DFT results

[HSE06 hybrid DFT] orthorhombic tin germanide (SnGe2) (Imma), (110) surface, 8.0 Å film, hydrogen-capped: theoretical band gap E_g = 1.95 eV
[HSE06 hybrid DFT] orthorhombic scandium zinc nitride (Sc3ZnN) (Cmcm): theoretical band gap E_g = 0.00 eV
[r2SCAN meta-GGA] tetragonal plutonium manganese silicide (PuMn2Si2) (I4/mmm), (100) surface, 7.6 Å film: theoretical band gap E_g = 0.00 eV
[r2SCAN meta-GGA] (100) tetragonal intermetallic HfTiCu3 surface (P4/nmm), 7.9 Å film: theoretical band gap E_g = 0.00 eV
[HSE06 hybrid DFT] rhombohedral zinc hafnium nitride (ZnHfN2) (R-3m): theoretical band gap E_g = 2.25 eV
[r2SCAN meta-GGA] intermetallic Zr2Co2Sn, (100) slab, about 11 Å thick (on the ordered crystal's own axes), with Fe for the outermost Co: theoretical band gap E_g = 0.00 eV
[r2SCAN meta-GGA] MgCdO2 (Pmmn): theoretical band gap E_g = 1.71 eV
[HSE12+SOC] (010) orthorhombic SrHOI surface (Pnma), 8.4 Å film: theoretical band gap E_g = 4.62 eV